r2SCAN+U gives triclinic Co13K11O24 in No. 1 a theoretical density of 3.73 g/cm^3 and an energy above the convex hull of competing phases of 48 meV per atom.
DFT-r2SCAN predicts that Ag2ZnRuO4 in C2/m has a theoretical density of 7.29 g/cm^3, an energy above the convex hull of competing phases of 14 meV per atom and a cohesion energy of 4.01 eV per atom.
DFT-r2SCAN gives trigonal Tl5Au2Tc in No. 150 a theoretical density of 12.02 g/cm^3, an energy above the convex hull of competing phases of 64 meV per atom, a cohesion energy of 2.92 eV per atom and a DOS at E_F of 0.49 per eV per atom.
When Ni2FeO5B (bonaccordite, Pbam) is measured, the density is 5.19 g/cm³. r2SCAN+U gives orthorhombic Ni2FeO5B in No. 63 a theoretical density of 5.18 g/cm^3.
DFT-r2SCAN predicts that tetragonal In5CuSr in No. 139 has a theoretical density of 6.71 g/cm^3, an energy above the convex hull of competing phases of 24 meV per atom, a cohesion energy of 2.81 eV per atom and a DOS at E_F of 0.31 per eV per atom.
As measured, LiCl (Fm-3m) has a density of 2065 kg/m³ and a cohesive energy of 164.8 kcal/mol. DFT-r2SCAN predicts that LiCl in P63mc has a theoretical density of 1.72 g/cm^3, an energy above the convex hull of competing phases of -2016 meV per atom and a cohesion energy of 3.51 eV per atom.
r2SCAN+rVV10 predicts that monoclinic Ag2S2O5 in No. 11 has a theoretical density of 4.66 g/cm^3, an energy above the convex hull of competing phases of 126 meV per atom and a cohesion energy of 3.84 eV per atom.
DFT-r2SCAN predicts that monoclinic Sn2NbTi in No. 6 (no spin) has a theoretical density of 7.74 g/cm^3, a cohesion energy of 4.65 eV per atom and a DOS at E_F of 0.321 per eV per atom.
DFT-r2SCAN predicts that tetragonal Al2Ti6N in No. 139 has a theoretical density of 4.34 g/cm^3, an energy above the convex hull of competing phases of 45 meV per atom, a cohesion energy of 5.14 eV per atom and a DOS at E_F of 0.87 per eV per atom.
DFT-r2SCAN predicts that rhombohedral NbIn2Zn2N5 in No. 166 has a theoretical density of 7.21 g/cm^3, an energy above the convex hull of competing phases of 254 meV per atom and a cohesion energy of 3.97 eV per atom.
DFT-r2SCAN predicts that Zn3O in Cmcm has a theoretical density of 5.88 g/cm^3, an energy above the convex hull of competing phases of 385 meV per atom, a cohesion energy of 2.25 eV per atom and a DOS at E_F of 0.17 per eV per atom.
DFT-r2SCAN gives Ti3B2 in P4/mbm a theoretical density of 4.64 g/cm^3, an energy above the convex hull of competing phases of 77 meV per atom, a cohesion energy of 5.92 eV per atom and a DOS at E_F of 0.52 per eV per atom.
r2SCAN+rVV10 predicts that tetragonal BeMgSe2 in No. 129 has a theoretical density of 3.57 g/cm^3, an energy above the convex hull of competing phases of 315 meV per atom and a cohesion energy of 3.67 eV per atom.
DFT-r2SCAN gives KVTe2 in Cmcm a theoretical density of 4.83 g/cm^3, an energy above the convex hull of competing phases of 2 meV per atom, a cohesion energy of 3.34 eV per atom and a DOS at E_F of 0.25 per eV per atom.
r2SCAN+rVV10 gives FeGeTe3 in Pca21 a theoretical density of 6.87 g/cm^3, an energy above the convex hull of competing phases of 121 meV per atom and a cohesion energy of 3.27 eV per atom.
DFT-r2SCAN gives tetragonal Co4Mg3Ge3 in No. 139 a theoretical density of 6.27 g/cm^3, an energy above the convex hull of competing phases of 62 meV per atom, a cohesion energy of 3.70 eV per atom and a DOS at E_F of 0.23 per eV per atom.